First-principles data

Task: estimate the PBEsol result for Cr$_{3}$GaP (Pm$\bar{3}$m).
Answer: bulk elastic modulus 115 GPa

Task: estimate the LDA result for cubic Ca$_{2}$Ge.
Answer: E$_{f}$ -0.63 eV atom⁻¹

Q: What does PBE give for Pb$_{9}$Si$_{6}$Sn (P3m1)?
A: The electronic DOS in a window of about ±0.4 eV centered on the Fermi energy is 0.366 states/eV per atom.

Task: estimate the PBE result for Bi (P4/nmm) (external pressure of 1.5 GPa).
Answer: electronic DOS in a window of about ±0.2 eV centered on the Fermi energy 0.575 states/eV per atom and avg. Fermi velocity v$_{F}$ 13.25 10⁵ m/s

Task: estimate the PBEsol result for Pb3HgSeTe3 (R3m).
Answer: mass per unit volume 6.612 g/cm3, mean distance to the closest neighbouring atom 2.925 Å, unit-cell edge length a 4.536 Å, length of lattice vector c 54.29 Å and average distance from the Pb site to its 4 nearest neighbors 3.085 Å

Task: estimate the SevenNet-l3i5 (machine-learned potential) result for As$_{6}$BGa$_{5}$ (P3m1) (ε$_{biax}$ = +1.5% in the (10$\bar{1}$0) plane).
Answer: energy relative to the unstrained structure 3.448 meV per atom and direction-averaged in-plane stress σ$_{ip}$ (positive for tension) 1.667 GPa

Task: estimate the r²SCAN+D3(BJ) result for ordered WS$_{0.75}$Te$_{1.25}$ (Pm) (uniaxially strained by +2% along [010], zero transverse strain).
Answer: theoretical electronic band gap 0.00 eV

Task: estimate the MACE-MPA-0 (machine-learned potential) result for NbLuS4 (No. 119).
Answer: V/N 24.7 Å³/atom

Q: What does PBE+D3(BJ) give for MgO$_{2}$Sn (P2$_{1}$/m) (ε$_{biax}$ = -0.5% in the (001) plane)?
A: The effective mass of electrons is 0.64 m0.

Task: estimate the PBEsol result for ordered GaP$_{0.5}$As$_{0.5}$ (Cm) (ε$_{biax}$ = -3% in the (100) plane).
Answer: effective mass of electrons 0.34 m0

Q: What does PBEsol give for Fe$_{2}$O$_{5}$Sr$_{3}$ (Immm)?
A: The maximum first-shell Fe–neighbour separation r$_{max}$ is 1.911 Å.

Q: What does PBE give for BeCr3Al9 (P63/mmc)?
A: The unit-cell edge length a is 7.403 Å and the length of lattice vector c is 7.926 Å.

Q: What does GW (G0W0 from LDA) give for 3C-CSi (F$\bar{4}$3m) (-1% [001] uniaxial strain)?
A: The theoretical electronic band gap is 2.15 eV.
In experiments on unstrained CSi (β (cubic, diamond-type), F-43m), the band gap is 2.2 eV.

Q: What does PBEsol give for NbO$_{4}$Ru (Cmmm)?
A: The V/N is 11.0 Å³/atom.

Task: estimate the r2SCAN result for Ni2AgIn3 (Cmmm).
Answer: E$_{f}$ -0.14 eV atom⁻¹

Task: estimate the PBE result for D022 Al$_{3}$Nb.
Answer: electronic DOS in a window of about ±0.2 eV centered on the Fermi energy 0.137 states/eV per atom, direction-averaged Drude plasma frequency 1.619 eV, ab-plane unscreened plasma frequency 1.568 eV, c-axis unscreened plasma energy 1.715 eV, direction-averaged ρλ 70.72 10⁻¹⁶ Ω m² and ρλ perpendicular to the c-axis 78.25 10⁻¹⁶ Ω m²